Computed values

With DFT-r2SCAN, we obtain for C12H26N8O10Pt (P-1) a non-SOC r2SCAN band gap of 3.37 eV. Calculations on TiTaAl2 (P4/mmm) with DFT-r2SCAN yield an E_form of -0.4 eV/atom. With DFT-r2SCAN, we obtain for Nb2V4Au3C3 (C2/c) an E_form of -0.4 eV/atom. Calculations on Rb2KIrH6 (Fm-3m) with DFT-r2SCAN yield a volume of 16 Å3/atom. With DFT-r2SCAN, we obtain for SrLaY2Ru (P4/mmm) a magnitude of the Ru quadrupole coupling constant of 19.0 MHz and a highest-frequency Ru NQR line of 5.69 MHz. Calculations on LiNbAs2O7 (P1) with DFT-r2SCAN yield an average Bader charge of Li of 0.92 e, an average Bader charge of Nb of 2.85 e, an average Bader charge of As of 2.37 e and an average Bader charge of O of -1.22 e. Calculations on Cs2KGaP2 (Ibam) with r2SCAN+rVV10 yield a NN Ga–P separation of 2.46 Å, a NN K–P separation of 3.18 Å and a NN Cs–P separation of 3.42 Å. Calculations on CeRuSn (C2/m) with DFT-r2SCAN yield an elastic stiffness constant C46 of -2.2 GPa. Calculations on BaSrTi2OSe2F2 (I4mm) with DFT-r2SCAN yield an oxygen electric field gradient (Vzz) of 2.29 ×10²¹ V/m², an EFG asymmetry parameter η at the O site of 0.00, a magnitude of the O quadrupole coupling constant of 1.42 MHz, a highest-frequency O NQR line of 0.425 MHz, a fluorine electric field gradient (Vzz) of -1.29 ×10²¹ V/m² and an EFG asymmetry parameter η at the F site of 0.20. Calculations on Sc9In2Ga (P4/mmm) with DFT-r2SCAN yield a saturation magnetisation μ_0M_s of 0.25 T and a spin polarization ratio at the Fermi level of 71 %. With DFT-r2SCAN, we obtain for TaCoB4 (P6/mmm) a mean interband ε″ (800–2500 nm) of 42. With DFT-r2SCAN, we obtain for LaRh2Ge2 (I4/mmm) a wavelength of the reflectance dip of 550 nm and a reflectivity at the dip of 41 %. Calculations on C8H12CoN2O4S (Pmc2_1) with r2SCAN+rVV10 yield an electron effective mass for density of states calculations of 9.2 m_0, a NC (300 K) of 7e+20 cm^-3, an energy distance to the next-lowest conduction band with the same spin orientation of 0.00 eV, a spin splitting between the conduction band edges of 1.51 eV, an effective hole mass of 8.9 m_0 and an effective hole mass for density of states calculations of 5.1 m_0. With DFT-r2SCAN, we obtain for Co2Nb9S6 (P-62m) a mean Bader basin volume V_Bader of Co of 16.0 Å³, a mean Bader basin volume V_Bader of Nb of 14.8 Å³ and a mean Bader basin volume V_Bader of S of 22.5 Å³. Calculations on NiIr4ZnGa2 (P4/mmm) with DFT-r2SCAN yield an unscreened free-carrier plasma energy ħω_p of 5.09 eV, a smallest principal Drude plasma energy ħω_p of 4.85 eV, a lowest plasmon frequency of 20.32 eV, a solar absorptance at zero transmittance of 43 %, a visible transmittance T_vis at a film thickness of 10 nm of 21 % and an energy width ΔE of the hyperbolic window of 0.00 eV. With DFT-r2SCAN, we obtain for BaCaSi4 (Pbam) a mean Bader basin volume V_Bader of Ba of 28.1 Å³, a mean Bader basin volume V_Bader of Ca of 14.2 Å³ and a mean Bader basin volume V_Bader of Si of 25.0 Å³. With DFT-r2SCAN, we obtain for Sr2PdH6 (I4/mmm) an occupation n_4d per Pd atom of 9.2, a centroid of the occupied Pd 4d PDOS (EF = 0) of -4.16 eV, an occupation n_1s per H atom of 1.4 and a centroid of the occupied H 1s PDOS (EF = 0) of -4.07 eV. With r2SCAN shifted to the HSE06 gap, we obtain for SrInIO6 (P-31c) a direct absorption onset at α = 1 μm⁻¹ of 4.89 eV, a computed offset of the absorption onset above the band gap of 0.71 eV, a direct absorption onset at α = 10 μm⁻¹ of 5.39 eV, an optical absorption coefficient for vertical transitions at a wavelength of 589 nm of 0.00 per μm and an ideal solar cell efficiency η (thickness L = 0.5 μm, direct absorption) of 0.0 %. With r2SCAN+rVV10, we obtain for La5As4Se (C2/m) an absorptive part of the interband relative permittivity at 0.5 eV of 0.19, an absorptive part of the interband relative permittivity at 0.75 eV of 0.08, an absorptive part of the interband relative permittivity at 1 eV of 0.07, an absorptive part of the interband relative permittivity at 1.25 eV of 0.19, an absorptive part of the interband relative permittivity at 1.5 eV of 1.9 and an absorptive part of the interband relative permittivity at 2 eV of 7.2. With r2SCAN+U, we obtain for Cu3CdTi4O12 (Im-3) a largest sphere-integrated spin magnetic moment of 0.69 μB. Calculations on Sc3As2Se (Immm) with DFT-r2SCAN yield a 450 nm reflectance of 36 %, a 550 nm reflectance of 33 %, a 633 nm reflectance of 32 % and a 650 nm reflectance of 32 %. Calculations on Cs2HgTeBr6 (Fm-3m) with r2SCAN+rVV10 yield a mean Bader basin volume V_Bader of Cs of 42.6 Å³, a mean Bader basin volume V_Bader of Hg of 25.5 Å³, a mean Bader basin volume V_Bader of Te of 22.4 Å³ and a mean Bader basin volume V_Bader of Br of 39.3 Å³. Calculations on Cs2TlIrI6 (Fm-3m) with r2SCAN+rVV10 yield a computed direct band gap of 1.69 eV and a computed Eg^SOC of 1.08 eV. Calculations on C8H8CuF6N4Sb (P-1) with r2SCAN+rVV10 yield an average Bader charge of Cu of 0.82 e, an average Bader charge of Sb of 3.39 e, an average Bader charge of C of 0.54 e, an average Bader charge of N of -1.29 e, an average Bader charge of H of 0.12 e and an average Bader charge of F of -0.73 e. With DFT-r2SCAN, we obtain for Ba2In3Ga (Cm) an elastic stiffness constant C11 of 75.0 GPa, an elastic stiffness constant C12 of 21.5 GPa, an elastic stiffness constant C13 of 12.1 GPa, an elastic stiffness constant C22 of 66.9 GPa, an elastic stiffness constant C23 of 17.3 GPa and an elastic stiffness constant C33 of 74.3 GPa. With DFT-r2SCAN, we obtain for Ta3W2Pd (P4/mmm) a computed Eg^SOC of 0.00 eV. With DFT-r2SCAN, we obtain for BaCuIn (Pnma) an absorptive part of the interband relative permittivity at 0.5 eV of 38, an absorptive part of the interband relative permittivity at 0.75 eV of 43, an absorptive part of the interband relative permittivity at 1 eV of 35, an absorptive part of the interband relative permittivity at 1.25 eV of 35, an absorptive part of the interband relative permittivity at 1.5 eV of 31 and an absorptive part of the interband relative permittivity at 2 eV of 18. With DFT-r2SCAN, we obtain for Sc4Ag2In5 (P2/m) an occupation n_5p per In atom of 2.4 and a centroid of the occupied In 5p PDOS (EF = 0) of -2.69 eV. With r2SCAN+rVV10, we obtain for Ca6P3N (R-3) an average Bader charge of Ca of 1.41 e, an average Bader charge of P of -2.13 e and an average Bader charge of N of -2.08 e. Calculations on Ca2HfPt7As3 (I-4m2) with DFT-r2SCAN yield a mean Bader basin volume V_Bader of Ca of 13.2 Å³, a mean Bader basin volume V_Bader of Hf of 11.5 Å³, a mean Bader basin volume V_Bader of Pt of 21.0 Å³ and a mean Bader basin volume V_Bader of As of 18.2 Å³. Calculations on Sc5Ni4Ag (P4/mmm) with DFT-r2SCAN yield a 450 nm reflectance of 35 %, a 550 nm reflectance of 32 %, a 633 nm reflectance of 39 % and a 650 nm reflectance of 41 %. With DFT-r2SCAN, we obtain for In8Ga3Bi2 (C2/m) an E_form of 0.1 eV/atom.